Calculated properties

With HSE06-D3(BJ)//r²SCAN+rVV10 with a ωB97M-V cluster correction, we obtain for the reaction B(CH3)3(g) → B(CH3)2* + CH3* (dissociative adsorption) at two bonded surface atoms (bare Si and bare Si) on otherwise H-passivated Si(110) surface (periodic surface cell, 1.25 nm²) (remark: not checked against measurements) an adsorption energy prior to reaction, negative for binding of -0.38 eV and an overall reaction energy, from the separated reactants to the product of -2.01 eV.
With HSE06-D3(BJ)//r²SCAN+rVV10, we obtain for the etch step (*O)3Si(OH) + HF(g) → (*O)2SiF(OH) + *OH (HF breaking the Si-O back bond) on OH-terminated a-SiO$_{2}$, 4.1 OH/nm² (one Si at the site coordinated before the step to O at 1.59, 1.61, 1.64 and 1.65 Å, 1.45 nm² simulation cell) (remark: not checked against measurements; one patch of a glass that a learned potential made; one site of one small amorphous model; the surface is metastable, as it has a lower form) a pre-reaction adsorption energy, negative for a bound state of -0.69 eV, a reaction energy ΔE$_{r}$ from the isolated reactants to the product of -0.05 eV and a ΔE (separated reactants → product, best site) of -1.36 eV.